Calculated properties

the reaction AlH(CH3)2* → AlH(CH3)* + CH3* on the Al/Ir termination of IrAl(110) precovered by Cl at 7.8 per nm² (1.02 nm² of surface per periodic cell) was studied in harmonic transition-state theory on RPBE//rev-vdW-DF2 (remark: the saddle has no imaginary mode on a rigid slab; the surface itself rearranges; the layer rearranges into a higher form than its reference, and a lower one may exist; the barrier may be too low, as DFT didn't follow the whole path; any barrier to entering the layer is left out), where its log10 of the reactive sticking probability at 300 °C, assuming no blocking by the layer equals -9.9.

The point defect Na_In in indium gallium zinc oxide in No. 160 (ordered host, 1×10²⁰ defects per cm³ in charge state -2, excluding free-carrier scattering) was studied in PBEsol (partly with r2SCAN force constants) + T-matrix and Boltzmann transport (remark: the same calculation in r2SCAN missed its lab check on dopants that give free carriers; the defect's scattering is probably a little low; the change in the bonds probably reaches beyond the atoms calculated; the real, disordered material conducts heat much less well), where its average phonon-defect relaxation rate 1/τ at 1.5 THz, force-constant change only equals 3.1 ns⁻¹ and its average phonon-defect relaxation rate 1/τ at 2 THz, force-constant change only equals 42 ns⁻¹.

A Ga atom (bonded to 5 O; 3.07 Å from the defect) at an O vacancy with one H 2.8 Å away (charge -1; as H on metal; the missing O was bonded to 2 In and 2 Ga; the metals nearest to the vacant site are In at 1.8 Å, Ga at 1.9 Å, In at 2.2 Å, Ga at 2.5 Å and Ga at 3.6 Å) in amorphous In-Ga-O with In:Ga = 2:1 was studied in HSE06 on r2SCAN geometries (remark: such values missed their lab check; a learned potential made the glass; metals trap two of the electrons, and in HSE06 such forms are almost never as stable as charge +1; includes a lasting rearrangement of the glass), where its ⁷¹Ga quadrupolar coupling constant C_Q equals -12.7 MHz.

An O atom (bonded to 2 In and 2 Zn; 3.03 Å from the defect) at interstitial H (charge -1; as a hydroxyl; nearest metals Zn at 2.3 Å, Zn at 2.3 Å, Zn at 2.5 Å, Zn at 2.5 Å and In at 2.6 Å) in amorphous In-Zn-O with In:Zn = 1:5 was studied in HSE06 on r2SCAN geometries (remark: such values missed their lab check; a learned potential made the glass; it may ionize in a larger cell; metals trap two of the electrons, and in HSE06 such forms are almost never as stable as charge +1; the sign means little, as η is near 1), where its nuclear quadrupole coupling constant C_Q of ¹⁷O equals -1.51 MHz.

Co on Y's site in YAG (Y3Al5O12) in Ia-3d was studied in HSE06 (remark: this method missed its lab check on levels), where its zero-phonon line for electron capture in charge state 0 equals 4.49 eV, its Franck–Condon shift for electron capture at charge 0 equals 1.10 eV, its ⟨ħω⟩ (e⁻ capture, initial q = 0) equals 71 meV, its Huang–Rhys factor S (lower bound, electron capture, q = 0) equals 15.5, its classical CC-diagram barrier to nonradiative electron trapping by a defect of charge 0 equals 2.60 eV and its free-to-bound emission peak (radiative electron capture, initial q = 0) equals 3.39 eV.

I trapped at a vacancy of Ir in IrSi in Pnma (I next to 6 Si and 4 Ir) was studied in r2SCAN+rVV10 on rescaled r2SCAN geometries (remark: not checked against measurements; the lowest interstitial has a host atom off its site, which may take a high barrier to reach; the small cell strains the interstitial, raising its energy), where its binding energy of interstitial iodine to the vacancy excluding ZPE (positive for attraction) equals 2.14 eV and its Eb(I–vacancy) for interstitial I (positive = bound, incl. r²SCAN ZPE) equals 2.14 eV.

Within r2SCAN on r2SCAN+rVV10 geometries, a C atom (bonded to 3 H and C; one of 2 alike) of intact adsorbed HNEt2 on bare Ir(111) (coverage 0.98 per nm²) is found to have a Bader effective charge of carbon in the ground state of -0.04 e, a Q_Bader of C (final state, incl. core-hole charge) of -1.11 e, an increase in the adsorbate's Bader electron population with the core hole (an overestimate of the charge transfer) of 0.35 and a CLS_max − CLS_min for C 1s over like atoms (initial state) of 0.20 eV.

Within DD-PBE0 on HSE06 geometries, the point defect Co_Hf in hafnium orthosilicate in No. 141 (charge 0, spin 5/2, about Cs symmetry, nucleus: O with 1 Si at 1.62 Å, 1 Co at 2.10 Å and 1 Hf at 2.10 Å, 2.1 Å from the atom with the most spin, mean of 2 alike) is found to have an a_iso(¹⁷O) of -10.8 MHz, a ¹⁷O anisotropic HFCC A_aniso (A∥ = A_iso + 2A_aniso) of -4.82 MHz, a ¹⁷O NQCC of 3.61 MHz and a Voronoi spin population of the atom of 0.128 electrons.

the overall reaction W(CO)6(g) + 4 CH3CH2OH(g) → W(s) + 6 CH3CHO(g) + 2 CO2(g) was studied in rev-vdW-DF2 (remark: this method missed its lab check, putting depositions too far uphill), where its electronic contribution to the reaction energy equals 1.04 eV, its free energy of reaction, ΔGr, at 200 °C and a partial pressure of 1 bar for each gas equals -1.40 eV, its free energy of reaction, ΔGr, at 300 °C and a partial pressure of 1 bar for each gas equals -1.83 eV and its free energy of reaction, ΔGr, at 400 °C and a partial pressure of 1 bar for each gas equals -2.25 eV.

Within HSE06 ΔSCF on r2SCAN+rVV10 geometries, a surface Zn atom (bonded to 4 O; 1.2 Å below the adsorbate-free surface's top heavy atom) beside intact adsorbed trisilylamine on ZnO(0001) (wurtzite, hydroxylated, 5.6 bridging OH/nm²) (at a coverage of 0.92/nm²) (remark: its lab check passed, but had no case like this; the slab has an unscreened polarization field; the slab's own field lowers the top's lines by roughly 0.2 eV against the substrate's; its calibration, in a metal, may not carry over; at best metastable, as a reacted form is lower; a bond of the surface opens) is found to have a Zn 2p3/2 core-level binding energy (CLBE, from the surface's pre-adsorption vacuum level, aligned to one measured peak) of 1024.66 eV.

The C_O–La_Hf center in monoclinic hafnium dioxide in No. 14 (charge 0, spin 1/2, on the O site with 4 Hf at a mean 2.20 Å, about C1 symmetry, nucleus: O with 4 Hf at 2.20 to 2.22 Å, 2.7 Å from the atom with the most spin) was studied in r2SCAN on HSE06 geometries, where its ¹⁷O NQCC equals 0.68 MHz and its Voronoi spin population of the atom equals 0.013 electrons.

A surface Ru atom (bonded to 4 H and 9 Ru; 0.1 Å above the adsorbate-free surface's top heavy atom) beside intact adsorbed CF on Ru(0001) fully covered with fcc-site H (at a coverage of 0.99/nm²) was studied in PBEsol ΔSCF on r2SCAN+rVV10 geometries (remark: its lab check passed, but had no case like this; at best metastable, as a reacted form is lower; a bond of the surface opens), where its Ru 3d5/2 core-level binding energy relative to EF (calibrated against one experimental peak) equals 279.87 eV and its Ru 3d5/2 relative binding energy (substrate line set to zero) equals -0.12 eV.

polar o-Hf0.5Zr0.5O2 co-doped on the cation sublattice with Ba (6.25%) and Nb (12.5%) (unstressed, a single quasi-random Hf13Zr13Nb4Ba2O64 supercell, uniform P reversal in which polar and spacer layers trade places) was studied in r2SCAN+rVV10, where its anion switching displacement relative to the cations (mean) equals 0.545 Å and its average effective charge carried by an anion during switching equals -1.94 e.

Within DD-r2SCAN, the point defect As_Al in α-aluminium oxide (μ_tot(q = -3) = 1 μB, μ_tot(q = -4) = 0 μB, q = -3 in a metastable atomic configuration) (remark: one charge is never the lowest (negative U); an unsure charge correction; such values missed their lab check) is found to have a vertical emission energy for radiative electron capture at charge state -3 of 0.39 eV, a vertical optical ionization energy, electron to the conduction band, initial charge state -4 of 4.08 eV, a vertical PL energy, valence band hole captured by the defect at q = -4 of 6.07 eV and a vertical absorption energy for exciting a valence band electron to the defect at charge -3 of 9.76 eV.

gaseous IrCl(CO) (name: carbonylchloroiridium) was studied in binary-encounter-Bethe (BEB) theory on G0W0 levels//ωB97X-D3(BJ) (remark: not checked against measurements), where its electron collisional ionisation rate coefficient in a Maxwellian plasma with kT_e = 2 eV equals 3.9e-16 m³/s, its electron collisional ionisation rate coefficient in a Maxwellian plasma with kT_e = 3 eV equals 3.1e-15 m³/s, its electron collisional ionisation rate coefficient in a Maxwellian plasma with kT_e = 5 eV equals 1.9e-14 m³/s and its electron collisional ionisation rate coefficient in a Maxwellian plasma with kT_e = 10 eV equals 9.4e-14 m³/s.

Within LC-ωPBE-D3(BJ)/SMD//B3LYP-D4, the aqueous oxidation of the Ge-Ge bond of Ge(OGeH3)2(GeH3)-GeH3 (a cluster model of germanium under its native oxide) by HO2⁻ (3 further explicit waters, etchant at 1 mol/L, multistep oxidation) (remark: this method missed its lab check; ωB97M-V's barriers for Ge and SiGe are far above those from measured etch rates) is found to have a Gibbs free energy of activation ΔG‡ at 25 °C for the greatest climb from the reactants or any previously reached minimum of 100.6 kJ/mol and a log10 k (Eyring, per bond, k in s⁻¹, 25 °C, 1 M etchant) of -4.8.

Within LAK on r2SCAN geometries, an O atom (bonded to 1 In and 2 Ga; 3.64 Å from the defect) at interstitial H (charge -1; as H on metal; nearest metals Ga at 1.6 Å, Ga at 2.9 Å, In at 3.4 Å, In at 3.4 Å and Ga at 3.5 Å) in amorphous In-Ga oxide (In:Ga = 1:5) (remark: such values missed their lab check; a learned potential made the glass; usually not the lowest form at this charge) is found to have a nuclear quadrupole coupling constant C_Q of ¹⁷O of 5.06 MHz.

surface reaction Zr(C2H4)F3* → ZrF3* + C2H4* over Al-terminated D0_23-ZrAl3(110) was studied in rev-vdW-DF2 (remark: the saddle has no imaginary mode on a rigid slab), where its Zr-C bond length in the transition state (breaking bond) equals 3.86 Å, its net atomic Bader charges summed over the adsorbate in the transition state equals -2.02 e and its ZPE correction to Ea,fwd equals -0.02 eV.

Within ωB97M-V/SMD//B3LYP-D4 with 12 explicit outer waters plus a DLPNO-CCSD(T) correction found without them, the uptake of one C4H6O5 molecule by [Zr(OH)4(H2O)2](aq) to produce [Zr(C4H4O5)(OH)2(H2O)2](aq) with loss of 2 H2O (ligand, in any protonation state: L-malate) (remark: not checked against measurements, and ωB97M-V/SMD's mean absolute error on binding constants is 2.5 log units) is found to have a log10(Keq) at T = 25 °C of 8.6.

a shorted metal-ferroelectric-metal structure of Pca2_1 Hf0.5Zr0.5O2(001) with Mo(110) as top and bottom electrodes (8 cation planes thick, ordered alloy, bcc Mo strained to fit the film, single domain, polarization counted from cubic fluorite, with Ge in place of all the outermost cations at its top interface, polarized away from the top interface) was studied in PBEsol on r2SCAN+rVV10 geometries (remark: not checked against measurements; an interface reacted; the film became distorted at an interface), where its out-of-plane E-field in the film (negative if depolarizing) equals -6.5 MV/cm.

Dissolved K in Ni3Si in Pm-3m (rich limits set by the pure elements or spontaneous vacancies, ignoring other compounds) was studied in optB86b-vdW on r2SCAN geometries (remark: the same calculation in r2SCAN missed its lab check; this route is in doubt), where its Ni-rich equilibrium activation enthalpy of diffusion via V_Ni, with its most stable site as the zero of energy equals 3.77 eV and its equilibrium activation energy for diffusion by the Ni vacancy mechanism, relative to its most stable site (Si-rich limit) equals 1.40 eV.

Within r2SCAN, the point defect Li_i in tantalum hemicarbide in No. 164 is found to have a QTAIM atomic charge q(Li) of 0.74 e, a Li magnetic moment of 0 Bohr magnetons, a trace of the relaxation volume tensor of 9.0 Å^3, a shortest Li-Ta interatomic distance of 2.29 Å and a shortest Li-C interatomic distance of 2.43 Å.

Mo on Si's site in Si2CN4 in Aea2 was studied in r2SCAN, where its distance between Mo and its nearest neighbor N in the +2 charge state equals 1.83 Å, its off-centre displacement of the Mo atom at charge +2 equals 0.06 Å, its distance between Mo and its nearest neighbor N in the +1 charge state equals 1.88 Å, its off-centre displacement of the Mo atom at charge +1 equals 0.16 Å, its distance between Mo and its nearest neighbor N in the 0 charge state equals 1.92 Å and its off-centre displacement of the Mo atom at charge 0 equals 0.28 Å.

Within PBEsol, amorphous Ru24W36C40 (melt-quenched) (remark: some light atoms bonded to each other; not fully relaxed; a learned potential made the glass) is found to have a Ru-to-closest-Ru separation (typ.) of 2.69 Å, a typical distance from Ru to its nearest W neighbor of 2.66 Å, a typical distance from Ru to its nearest C neighbor of 2.04 Å, a W-to-closest-W separation (typ.) of 2.77 Å, a typical distance from W to its nearest C neighbor of 2.07 Å and a C-to-closest-C separation (typ.) of 2.76 Å.

Within HSE06 (partly with r2SCAN force constants) + T-matrix and Boltzmann transport, the point defect W_Ge in zincblende Ge0.5Si0.5 (ordered host, 1×10²⁰ defects per cm³ in charge state -2, excluding free-carrier scattering) (remark: the same calculation in r2SCAN missed its lab check on dopants that give free carriers; from a small supercell, whose images affect the defect strongly; the real, disordered material conducts heat much less well) is found to have a kL (T = 200 K) of 59.8 W m⁻¹ K⁻¹, a kL (T = 400 K) of 36.1 W m⁻¹ K⁻¹ and a kL (T = 600 K) of 27.6 W m⁻¹ K⁻¹.

The Ti_Ga–Zn_Ga center in β-gallia (charge +1, spin 1/2, on the Ga site with 4 O at a mean 1.84 Å and the Ga site with 6 O at a mean 2.00 Å, about C1 symmetry, nucleus: Zn with 4 O at 1.90 to 1.99 Å, part of the defect, 1.99 Å from the atom with the most spin) was studied in HSE06 (remark: the isotropic part lacks core polarization), where its ⁶⁷Zn A-tensor principal value closest to zero equals -9.21 MHz, its ⁶⁷Zn principal hyperfine coupling constant (intermediate in magnitude) equals -9.49 MHz and its ⁶⁷Zn principal hyperfine coupling constant (largest in magnitude) equals -12.8 MHz.

Within RPBE//rev-vdW-DF2, dissociation of adsorbed SiH3CH3 into SiH2CH3* and H* on Si-terminated NiSi2(111) bearing 7.8 CO per nm² (1.15 nm² of surface per periodic cell) (remark: an adsorbed state may be short-lived; the layer has a lower arrangement that the search missed; the surface itself rearranges; the layer is metastable; the reactant is unbound in this method, so this means little) is found to have an ETS − EIS, with the adsorbed reactant as initial state of 0.79 eV.

the surface step WCl5* + H* → WCl4* + HCl* on the Si-terminated (112) surface of tetragonal WSi2 with 7.2 pre-adsorbed H per nm² (1.24 nm² of surface per periodic cell) was studied in harmonic transition-state theory on RPBE//rev-vdW-DF2 (remark: the layer rearranges into a higher form than its reference, and a lower one may exist; the barrier may be too low, as DFT didn't follow the whole path; DFT didn't follow the whole path; may be too fast, as any rise to the separated fragments isn't counted), where its log₁₀(k1/s⁻¹), forward step, per site with θ = 1 for each adsorbed reactant, T = 200 °C equals -1.7, its log₁₀(k1/s⁻¹), forward step, per site with θ = 1 for each adsorbed reactant, T = 300 °C equals 0.9 and its log₁₀(k1/s⁻¹), forward step, per site with θ = 1 for each adsorbed reactant, T = 400 °C equals 2.7.

CHNH* dissociation to CH* + NH* on Ni2Al3(10-11)-Al was studied in RPBE//rev-vdW-DF2, where its ETS − EIS, with the adsorbed reactant as initial state equals 1.41 eV.

In vacancy in the vicinity of the a-In2O3/a-HfO2 interface (z = 3.0 Å into amorphous In2O3, with z = 0 at interface 1) was studied in HISS (remark: one site in one model; a metastable level in HSE06; includes a wider rearrangement of the stack; a broken-symmetry spin state; the same calculation in HSE06 missed its lab check), where its trap energy ET − EV for the +3/+2 transition, with respect to the a-In2O3 valence band equals 1.36 eV and its trap energy ET − EV for the +2/+1 transition, with respect to the a-In2O3 valence band equals 1.20 eV.

The P_Si–v_Si center in 3C-silicon carbide (3C polytype, charge 0, spin 3/2, about Cs symmetry, nucleus: Si with 4 C at 1.84 to 1.90 Å, 3.72 Å from the atom with the most spin, mean of 2 alike) was studied in HSE06 (remark: the isotropic part lacks core polarization), where its ²⁹Si a_iso equals 9.57 MHz and its A_dip(²⁹Si) (A∥ = A_iso + 2A_dip) equals 0.17 MHz.

the splitting of surface-bound SiH4 into adsorbed SiH3 and one hydrogen adatom on the silicon-terminated (112) face of tetragonal MoSi2 precovered with 9.7 fluorine atoms per square nanometer (1.24 nm² of surface per periodic cell) was studied in r2SCAN+rVV10//rev-vdW-DF2 (remark: the same calculation in rev-vdW-DF2 missed its lab check on clean surfaces' barriers; the barrier may be too high, as the path starts above the reactants' lowest state; the surface itself rearranges; the layer rearranges into a higher form than its reference, and a lower one may exist; may include a further rebuilding of the surface), where its transition-state level on the energy profile, with the gas-phase reactant as zero equals 0.74 eV and its transition-state destabilization relative to the clean surface, both energies referenced to the gas (positive = less stable) equals 0.58 eV.